Computed values

InTaS2 (P-6m2) by DFT-r2SCAN => net magnetic moment μ 0.00 μ_B/atom
orthorhombic WCrB2 (tungsten chromium boride) (Amm2, No. 38) by DFT-r2SCAN => net magnetic moment μ 0.00 μ_B/atom